Computed values

We ran r²SCAN on Al4MnBa in Pmma and found that its mean atomic volume is 21.7 Å³/atom. When Sc3NaBr8 in Cmc21 is calculated with r²SCAN+rVV10, the mean atomic volume is 28.1 Å³/atom. When Zn2Cs2O3 in C2/m is calculated with r²SCAN, the mean atomic volume is 18.6 Å³/atom. We ran r²SCAN on IrMn4Zr5 in P4/mmm and found that its mean atomic volume is 18.7 Å³/atom.